Calculated properties

Rb2TiO2(OH)2 in C2/c
functional: HSE06
calculated bandgap energy: 5.49 eV

LaRu2Si in Cmcm
functional: vdW-DF-cx
calculated bandgap energy: 0.00 eV

Li4Ta7TeO22 in R-3
functional: r2SCANh
calculated bandgap energy: 2.67 eV

CaTh(PO4)2 in Pnma
functional: HSE06
calculated bandgap energy: 7.12 eV

BaSrBiInS5 in Cmc21
functional: HSE06
calculated bandgap energy: 2.35 eV

NbGaSi in Cmcm
functional: HSE06
calculated bandgap energy: 0.00 eV

W7Se22 in P1
functional: HSE06
calculated bandgap energy: 1.83 eV

Mg2CdN2 in P-3m1
functional: HSE06
calculated bandgap energy: 1.49 eV

CsMgBi in P4/nmm
functional: G0W0 with spin-orbit coupling
calculated bandgap energy: 0.90 eV

NaFeS2 in P-4m2
functional: HSE06
calculated bandgap energy: 2.06 eV

SiC in Pnnm
functional: evGW0
calculated bandgap energy: 3.70 eV
experimental value: SiC (phase not stated): band gap 2.3 eV (298 K, one of two polymorphs)

Li2MgSiTe3Se in Pc
functional: HSE06
calculated bandgap energy: 2.78 eV

Na3Lu5Ag2O10 in R-3m
functional: r²SCAN
calculated bandgap energy: 3.09 eV

Ti3GeO8 in C2/m
functional: HSE06
calculated bandgap energy: 4.08 eV

CaGa4(OH)2S4 in P-3m1
functional: HSE06+D3
calculated bandgap energy: 2.74 eV

RaMo6O12 in I4/m
functional: HSE06
calculated bandgap energy: 1.47 eV

CaPt in Pnma
functional: r²SCAN
calculated bandgap energy: 0.00 eV

HgAl2S4 in Pc
functional: an optimally tuned hybrid with spin-orbit coupling
calculated bandgap energy: 3.94 eV

Ni3GeSb in Pnma
functional: r²SCAN
calculated bandgap energy: 0.00 eV

Cs2TaVN4 in I-4
functional: HSE06
calculated bandgap energy: 2.07 eV

ZnAlAsTe in R3m
functional: HSE06+D3
calculated bandgap energy: 2.09 eV

SrB5C2N2H3 in Cmc21
functional: evGW0
calculated bandgap energy: 3.12 eV

Mg3WO6 in P21/c
functional: r2SCANh
calculated bandgap energy: 4.51 eV

TiAs2O7 in P21/c
functional: HSE06
calculated bandgap energy: 4.86 eV

TlSc23Se24S24 in P1
functional: HSE06
calculated bandgap energy: 1.34 eV

TaMo2Te5I in Pmmn
functional: r²SCAN
calculated bandgap energy: 0.94 eV

Cu3Be3AlSiTe8 in P-4
functional: HSE06
calculated bandgap energy: 1.23 eV

ZnHfN2 in P3m1
functional: an optimally tuned hybrid with spin-orbit coupling
calculated bandgap energy: 3.34 eV

Mg8WO4(SO4)7 in Cm
functional: r2SCAN0
calculated bandgap energy: 3.19 eV

AgVWO6 in P-1
functional: HSE06
calculated bandgap energy: 2.64 eV

Y2Ge2O7 in C2/m
functional: r²SCAN
calculated bandgap energy: 4.77 eV

Rb2CdO2 in I4/mmm
functional: r²SCAN
calculated bandgap energy: 2.08 eV